DFT results

C₁₀H₂₀CuN₂O₆ [P2₁/c] / r2SCAN+rVV10 / magnetisation: 0.034 T
intermetallic NbMn₃Rh₄ [P4/mmm] / DFT-r2SCAN / magnetisation: 1.42 T / spin polarisation at Fermi level: 45 %